DFT results

Within r²SCAN+rVV10, tetragonal Fe2Al3 (space group No. 139) (remark: doubtful) is found to have a net moment of 0.02 μB/atom.
Within r2SCAN, Fe13Sn3 (space group Pm-3m) is found to have a net moment of 2.12 μB/atom.
Within r2SCAN, RhNi6Ag (space group P4/mmm) is found to have a net moment of 0.66 μB/atom.
Within PBEsol, tetragonal TaFe6Ga (space group No. 123) (+3% strain along the [001] axis, no transverse cell relaxation) is found to have a net moment of 1.44 μB/atom.
monoclinic Fe3CoNi8 (space group No. 12) was studied in r2SCAN, where its net moment equals 1.37 μB/atom.
Within MS1, Ir2Co3Rh (space group Pmm2) is found to have a net moment of 1.03 μB/atom.
orthorhombic Co2Pt6Ni (space group No. 69) was studied in PBEsol, where its net moment equals 0.75 μB/atom.
tetragonal Ni3Cd (space group No. 139) (ferromagnetic) was studied in AM05, where its net moment equals 0.21 μB/atom.
tetragonal Y4Rh2Co2BC (space group No. 139) (-0.5% strain applied along the [001] axis) was studied in r2SCAN, where its net moment equals 0.21 μB/atom.
VW3Se7Te (space group P3m1) was studied in rVV10, where its net moment equals 0.07 μB/atom.
Within PBE+U, tetragonal GdFe4Al8 (space group No. 139) is found to have a net moment of 0.13 μB/atom.
orthorhombic CrAs2 (space group No. 58) (↑↓↑↓ spin order) was studied in HSE06, where its net moment equals 0.00 μB/atom.
Within HSE06+D3(BJ), MnS2 (space group Fmm2) is found to have a net moment of 1.00 μB/atom.
Within BEEF-vdW, triclinic CoPtAl2 (space group No. 1) is found to have a net moment of 0.16 μB/atom.
tetragonal Hf3VRh4 (space group No. 139) (in the unit cell of Nb3VRh4) was studied in r2SCAN, where its net moment equals 0.28 μB/atom.
Within PBEsol, monoclinic MnFe5CoGe (space group No. 10) ((100) plane strained biaxially by +2%) is found to have a net moment of 1.77 μB/atom.